Calculations on the (10-10) face of Sn3SeTe2 (P-3m1) (7.6 Å film) with GGA-PBEsol yield an electron affinity of 4.4 eV. Calculations on Pt_i[0] in platinum thallium silicide Pt5TlSi (P4/mmm) (under +2.25% of biaxial strain in the (001) plane (on the ordered crystal's own axes), 28-atom cell, from the pure elements) with GGA-PBEsol yield a defect formation energy of 1.2 eV.